Calculated properties

Calculations on H<sub>i</sub> in HfAg<sub>2</sub>Te<sub>3</sub> (C2/m) with r2SCAN+rVV10, against HSE06's band edges yield a min(E<sub>T</sub> − E<sub>V</sub>, E<sub>C</sub> − E<sub>T</sub>) for the deepest defect level of 0.36 eV, a depth of the donor charge transition level from the CBM of 0.69 eV, an E<sub>A</sub> − E<sub>V</sub> of 0.36 eV and a formation energy of H_i⁺ at the VBM of 1.31 eV.
With DFT (r2SCAN), we obtain for K2ZnGeSe4 (I-42m, no. 121) a density of 4.18 g cm⁻³, a decomposition energy ΔE<sub>d</sub> (compound minus competing phases) of 6 meV per atom and an atomization energy per atom of 3.12 eV/atom.